WC predicts that orthorhombic Ba3HfTi2O9 (Pmm2) ((001) in-plane biaxial strain of +1.6%, no out-of-plane cell relaxation) has a me* of 0.76 m0.
revTPSS predicts that tetragonal ordered PtGe0.5Si0.5 (P4/mmm) (8 GPa) has a density of states within about 0.2 eV of the Fermi energy of 0.412 states/eV per atom and an average Fermi velocity of 7.414 10⁵ m/s.